With r2SCAN meta-GGA, we obtain for Zr5Ge2As2 (space group Cmce) a real permittivity ε′ at 633 nm of 1.9 and an optical dielectric constant (imaginary part, 633 nm) of 14.

With r2SCAN+U, we obtain for Ni6OF11 (space group Cm) a pressure derivative of the band gap of -34.3 meV/GPa, a computed derivative of the band gap with respect to ln V of 4.22 eV, a logarithmic derivative of the magnetic moment with respect to volume of 0.05 and a bulk modulus B of 123 GPa.

Calculations on Zr3MnRh2 (space group Cmmm) with r2SCAN meta-GGA yield a Zr 4d orbital occupancy per atom of 3.0, a Zr 4d-band center vs. EF (occupied states) of -2.59 eV, a Mn 3d orbital occupancy per atom of 5.7, a Mn 3d-band center vs. EF (occupied states) of -2.52 eV, a Rh 4d orbital occupancy per atom of 8.3 and a Rh 4d-band center vs. EF (occupied states) of -3.21 eV.

Calculations on Cs2Ta3Cl9 (space group C2/m) with r2SCAN+rVV10 yield an average volume of cesium atoms by Bader partitioning of 37.2 Å³, an average volume of tantalum atoms by Bader partitioning of 13.8 Å³ and an average volume of chlorine atoms by Bader partitioning of 29.2 Å³.

With r2SCAN+rVV10, we obtain for Ba3Sr3Sb4As2 (space group P-62m) an enthalpy of formation of -1.21 eV per atom.

With r2SCAN meta-GGA, we obtain for Ti12CuIn3 (space group P4/mmm) an average Bader charge of Ti of 0.57 e, an average Bader charge of Cu of -1.83 e and an average Bader charge of In of -1.68 e.

Calculations on Sr(PF6)2 (space group P-4m2) with r2SCAN+rVV10 yield a valence-band hole effective mass within the ab plane of 9.7 m_e and a hole mass parallel to the c-axis of 4.2 m_e.

With r2SCAN + SOC, we obtain for ScZrCo2 (space group Fm-3m) a μ₀M_spin of 0.22 T.